Simulation summary

rev-vdW-DF2 gives CdGeMg2O4 [Pmm2] (using the CdSnMg2O4 cell parameters) an optical absorption threshold at 10 per micron of 1.894 eV, a power reflection coefficient at 589 nm of 23.96 %, a real refractive index (589 nm) of 2.675, an extinction coefficient k at 589 nm of 0.752, a real refractive index (193 nm) of 1.765 and an extinction coefficient k at 193 nm of 1.315.
r2SCAN gives Sr3PSb [Pmmn] an optical absorption threshold at 10 per micron of 1.983 eV, a power reflection coefficient at 589 nm of 35.73 %, a real refractive index (589 nm) of 3.796, an extinction coefficient k at 589 nm of 0.789, a real refractive index (193 nm) of 1.296 and an extinction coefficient k at 193 nm of 1.645.
DD-RSH-CAM gives RuCuC5N6O [I4mm] an optical absorption threshold at 10 per micron of 7.422 eV, a power reflection coefficient at 589 nm of 4.524 %, a real refractive index (589 nm) of 1.540, an extinction coefficient k at 589 nm of 0.000, a real refractive index (193 nm) of 1.778 and an extinction coefficient k at 193 nm of 0.012.
HSE06 predicts that MgPbHg6Se8 [Pm] has an optical absorption threshold at 10 per micron of 2.137 eV, a power reflection coefficient at 589 nm of 28.61 %, a real refractive index (589 nm) of 3.241, an extinction coefficient k at 589 nm of 0.416, a real refractive index (193 nm) of 2.154 and an extinction coefficient k at 193 nm of 1.304.
HSE06+D3(BJ) gives Sr2SeI2 [P-3m1] an optical absorption threshold at 10 per micron of 4.523 eV, a power reflection coefficient at 589 nm of 11.57 %, a real refractive index (589 nm) of 2.031, an extinction coefficient k at 589 nm of 0.000, a real refractive index (193 nm) of 2.568 and an extinction coefficient k at 193 nm of 0.900.
HSE06 predicts that Cd4Hf3SnO12 [P-1] has an optical absorption threshold at 10 per micron of 4.990 eV, a power reflection coefficient at 589 nm of 11.93 %, a real refractive index (589 nm) of 2.055, an extinction coefficient k at 589 nm of 0.000, a real refractive index (193 nm) of 2.547 and an extinction coefficient k at 193 nm of 0.440.
HSE06 predicts that BeNa2GeS4 [I-4] (using the BeAg2GeS4 cell parameters) has an optical absorption threshold at 10 per micron of 4.748 eV, a power reflection coefficient at 589 nm of 13.21 %, a real refractive index (589 nm) of 2.142, an extinction coefficient k at 589 nm of 0.000, a real refractive index (193 nm) of 2.656 and an extinction coefficient k at 193 nm of 1.165.
r2SCAN predicts that GeZrF6 [Cmme] has an optical absorption threshold at 10 per micron of 5.754 eV, a power reflection coefficient at 589 nm of 7.019 %, a real refractive index (589 nm) of 1.721, an extinction coefficient k at 589 nm of 0.000, a real refractive index (193 nm) of 2.388 and an extinction coefficient k at 193 nm of 1.148.
HSE06 gives NaBaP [F-43m] an optical absorption threshold at 10 per micron of 2.610 eV, a power reflection coefficient at 589 nm of 22.07 %, a real refractive index (589 nm) of 2.772, an extinction coefficient k at 589 nm of 0.001, a real refractive index (193 nm) of 1.353 and an extinction coefficient k at 193 nm of 1.354.
B3PW91 predicts that Sb2STe2 [P2/m] has an optical absorption threshold at 10 per micron of 1.423 eV, a power reflection coefficient at 589 nm of 60.25 %, a real refractive index (589 nm) of 6.306, an extinction coefficient k at 589 nm of 3.176, a real refractive index (193 nm) of 1.027 and an extinction coefficient k at 193 nm of 1.830.
r2SCAN gives BaBiCuTe3 [Cmcm] (using the BaYCuTe3 cell parameters) an optical absorption threshold at 10 per micron of 1.788 eV, a power reflection coefficient at 589 nm of 44.86 %, a real refractive index (589 nm) of 4.763, an extinction coefficient k at 589 nm of 1.157, a real refractive index (193 nm) of 1.199 and an extinction coefficient k at 193 nm of 1.933.
r2SCANh predicts that Hf2SnS4Se2 [P3m1] (under biaxial strain of +1.5% in the (0001) plane, other dimensions fixed) has an optical absorption threshold at 10 per micron of 2.679 eV, a power reflection coefficient at 589 nm of 26.33 %, a real refractive index (589 nm) of 3.108, an extinction coefficient k at 589 nm of 0.002, a real refractive index (193 nm) of 2.489 and an extinction coefficient k at 193 nm of 1.696.
PBEsol gives Y2ScInO6 [R-3] an optical absorption threshold at 10 per micron of 4.874 eV, a power reflection coefficient at 589 nm of 13.88 %, a real refractive index (589 nm) of 2.188, an extinction coefficient k at 589 nm of 0.000, a real refractive index (193 nm) of 2.450 and an extinction coefficient k at 193 nm of 1.320.
r2SCAN+D3(BJ) predicts that C5N4 [R3c] (+2% (11-20) biaxial strain) has an optical absorption threshold at 10 per micron of 6.469 eV, a power reflection coefficient at 589 nm of 7.307 %, a real refractive index (589 nm) of 1.741, an extinction coefficient k at 589 nm of 0.000, a real refractive index (193 nm) of 2.608 and an extinction coefficient k at 193 nm of 0.122.
MS2 predicts that Sr2BiSbO6 [R-3] has an optical absorption threshold at 10 per micron of 3.151 eV, a power reflection coefficient at 589 nm of 16.48 %, a real refractive index (589 nm) of 2.367, an extinction coefficient k at 589 nm of 0.000, a real refractive index (193 nm) of 1.918 and an extinction coefficient k at 193 nm of 1.096.
HSE06+D3 gives octahydridosilsesquioxane (Si2O3H2) an optical absorption threshold at 10 per micron of 9.013 eV, a power reflection coefficient at 589 nm of 3.903 %, a real refractive index (589 nm) of 1.492, an extinction coefficient k at 589 nm of 0.000, a real refractive index (193 nm) of 1.618 and an extinction coefficient k at 193 nm of 0.000.
PBEsol gives Al3GaO4 [C2] (-1% biaxial strain in the (001) plane) an optical absorption threshold at 10 per micron of 2.452 eV, a power reflection coefficient at 589 nm of 18.52 %, a real refractive index (589 nm) of 2.511, an extinction coefficient k at 589 nm of 0.001, a real refractive index (193 nm) of 2.114 and an extinction coefficient k at 193 nm of 0.744.
mBJ gives Al2GeS [I-42d] (at p = 6 GPa) an optical absorption threshold at 10 per micron of 2.678 eV, a power reflection coefficient at 589 nm of 29.98 %, a real refractive index (589 nm) of 3.420, an extinction coefficient k at 589 nm of 0.040, a real refractive index (193 nm) of 1.470 and an extinction coefficient k at 193 nm of 2.195.
PBEsol predicts that Rb3CoH6 [Fm-3m] (under biaxial strain of +2.4% in the (111) plane, other dimensions fixed) has an optical absorption threshold at 10 per micron of 3.707 eV, a power reflection coefficient at 589 nm of 12.18 %, a real refractive index (589 nm) of 2.072, an extinction coefficient k at 589 nm of 0.005, a real refractive index (193 nm) of 1.318 and an extinction coefficient k at 193 nm of 0.803.
mBEEF gives AlBiSe [Pnma] an optical absorption threshold at 10 per micron of 2.250 eV, a power reflection coefficient at 589 nm of 33.35 %, a real refractive index (193 nm) of 1.393 and an extinction coefficient k at 193 nm of 2.000.
B3LYP predicts that Mg2C3 [Pnnm] has an optical absorption threshold at 10 per micron of 4.265 eV, a power reflection coefficient at 589 nm of 16.69 %, a real refractive index (589 nm) of 2.381, an extinction coefficient k at 589 nm of 0.000, a real refractive index (193 nm) of 1.740 and an extinction coefficient k at 193 nm of 1.797.
HSE06 gives Ca4TeSF4 [Cmmm] an optical absorption threshold at 10 per micron of 4.037 eV, a power reflection coefficient at 589 nm of 12.65 %, a real refractive index (589 nm) of 2.104, an extinction coefficient k at 589 nm of 0.000, a real refractive index (193 nm) of 2.331 and an extinction coefficient k at 193 nm of 1.745.
HSE06+D3(BJ) gives WSCl4 [P-1] an optical absorption threshold at 10 per micron of 3.012 eV, a power reflection coefficient at 589 nm of 17.49 %, a real refractive index (589 nm) of 2.438, an extinction coefficient k at 589 nm of 0.000, a real refractive index (193 nm) of 1.922 and an extinction coefficient k at 193 nm of 0.707.
HSE06+D3(BJ) gives TiS2O6 [P-3m1] an optical absorption threshold at 10 per micron of 4.025 eV, a power reflection coefficient at 589 nm of 12.66 %, a real refractive index (589 nm) of 2.105, an extinction coefficient k at 589 nm of 0.000, a real refractive index (193 nm) of 1.066 and an extinction coefficient k at 193 nm of 1.788.
HSE03 predicts that RbCO [I4/mmm] has an optical absorption threshold at 10 per micron of 5.318 eV, a power reflection coefficient at 589 nm of 7.310 %, a real refractive index (589 nm) of 1.741, an extinction coefficient k at 589 nm of 0.000, a real refractive index (193 nm) of 1.785 and an extinction coefficient k at 193 nm of 0.535.
rev-vdW-DF2 gives HfZr3S6Se2 [P3m1] an optical absorption threshold at 10 per micron of 1.394 eV, a power reflection coefficient at 589 nm of 40.19 %, a real refractive index (589 nm) of 3.942, an extinction coefficient k at 589 nm of 1.393, a real refractive index (193 nm) of 1.846 and an extinction coefficient k at 193 nm of 2.077.
HSE06 predicts that Ca2OsBiO6 [R-3] (-3% (0001) biaxial strain) has an optical absorption threshold at 10 per micron of 2.485 eV, a power reflection coefficient at 589 nm of 21.51 %, a real refractive index (589 nm) of 2.711, an extinction coefficient k at 589 nm of 0.209, a real refractive index (193 nm) of 2.103 and an extinction coefficient k at 193 nm of 0.813.
PBEsol gives ZnInAsSe [R3m] (+3% (0001) biaxial strain) an optical absorption threshold at 10 per micron of 1.707 eV, a power reflection coefficient at 589 nm of 36.99 %, a real refractive index (589 nm) of 3.887, an extinction coefficient k at 589 nm of 0.891, a real refractive index (193 nm) of 1.379 and an extinction coefficient k at 193 nm of 2.269.
HSE06 gives pyrochlore Bi2Sn2O7 an optical absorption threshold at 10 per micron of 4.724 eV, a power reflection coefficient at 589 nm of 15.31 %, a real refractive index (589 nm) of 2.286, an extinction coefficient k at 589 nm of 0.000, a real refractive index (193 nm) of 2.755 and an extinction coefficient k at 193 nm of 1.427.
PBEsol gives BiVO4 [Cmcm] an optical absorption threshold at 10 per micron of 2.651 eV, a power reflection coefficient at 589 nm of 20.98 %, a real refractive index (589 nm) of 2.690, an extinction coefficient k at 589 nm of 0.006 and a real refractive index (193 nm) of 1.966. In the lab, BiVO4 (phase not stated) shows a refractive index of 2.45 (single crystal, at 670 nm, mean refractive index).
PBEsol gives ZnO [F-43m] (remark: doubtful) an optical absorption threshold at 10 per micron of 2.228 eV.
DD-PBE0 predicts that Mg3Al2P4 [C2/c] (at p = 6 GPa) has an optical absorption threshold at 10 per micron of 3.260 eV, a power reflection coefficient at 589 nm of 27.55 %, a real refractive index (589 nm) of 3.210, an extinction coefficient k at 589 nm of 0.001, a real refractive index (193 nm) of 1.885 and an extinction coefficient k at 193 nm of 2.982.